With optB88-vdW//rev-vdW-DF2, we obtain for the reaction SiHCl2* → SiHCl* + Cl* on Co/Si-terminated CoSi(100) (remark: the same calculation in rev-vdW-DF2 missed its lab check) an activation barrier from the adsorbed reactant of 0.20 eV. Calculations on the reaction MoO2(NH)* → MoO2N* + H* on Mo/N-terminated β-Mo2N(001) with rev-vdW-DF2 (remark: this method missed its lab check) yield an activation barrier from the adsorbed reactant of 1.26 eV. Calculations on splitting of chemisorbed or physisorbed CH2NH into CH2* + NH* on aluminum-terminated θ-CuAl2(001) with optB88-vdW//rev-vdW-DF2 (remark: the same calculation in rev-vdW-DF2 missed its lab check) yield an activation barrier from the adsorbed reactant of 1.38 eV and an energy of the transition state relative to the gas-phase reactant of -1.21 eV. Calculations on the reaction Al(EtCp)(CH3)2* → Al(CH3)2* + (EtCp)* on Al/Co-terminated CoAl(110) with optB88-vdW//rev-vdW-DF2 (remark: the same calculation in rev-vdW-DF2 missed its lab check; only an estimate, as no saddle converged) yield an activation barrier from the adsorbed reactant of 0.23 eV and an energy of the transition state relative to the gas-phase reactant of -2.19 eV.